DFT results

InAl3P4 (space group P-43m), W on Al's site, an ordered alloy | HSE06 | zero-phonon transition energy for hole capture by the q = 0 defect: 1.44 eV | Franck–Condon shift for hole capture at charge 0: 0.19 eV | mean energy of the phonons coupled to hole capture by a centre of charge 0: 40 meV | Huang–Rhys factor (lower bound) for hole capture in the 0 charge state: 4.8 | classical energy barrier for hole capture by multiphonon emission at charge 0: 2.05 eV | vertical emission energy for radiative hole capture by the 0 state: 1.25 eV
HfZrO4 (space group Cmmm), Mn on Zr's site | DD-RSH-CAM (remark: this method missed its lab check on levels) | ZPL energy for electron capture by the -1 charge state: 3.55 eV | Franck-Condon shift dFC for capture of an electron by a center of charge -1: 1.74 eV | mean energy of the phonons coupled to electron capture by a center of charge -1: 73 meV | lower bound on the HR factor for electron capture at charge -1: 23.8 | classical ΔEb for nonradiative electron capture at charge -1: 0.47 eV | emission maximum assuming radiative electron capture by a center of charge -1: 1.81 eV
MgZnO2 (space group Pmc21), Pd on Zn's site, an ordered alloy | HSE06 | ZPL energy for electron capture by the +1 charge state: 2.32 eV | Franck-Condon shift dFC for capture of an electron by a center of charge +1: 0.91 eV | mean energy of the phonons coupled to electron capture by a center of charge +1: 71 meV | lower bound on the HR factor for electron capture at charge +1: 12.7 | classical ΔEb for nonradiative electron capture at charge +1: 0.55 eV | emission maximum assuming radiative electron capture by a center of charge +1: 1.42 eV
Mg3CdTe4 (space group #215), vanadium replacing magnesium, ordered alloy | DD-RSH-CAM (remark: this method missed its lab check on levels) | ZPL energy for electron capture by the +1 charge state: 2.56 eV | Franck-Condon shift dFC for capture of an electron by a center of charge +1: 0.41 eV | mean energy of the phonons coupled to electron capture by a center of charge +1: 21 meV | lower bound on the HR factor for electron capture at charge +1: 19.4 | classical ΔEb for nonradiative electron capture at charge +1: 2.84 eV | emission maximum assuming radiative electron capture by a center of charge +1: 2.15 eV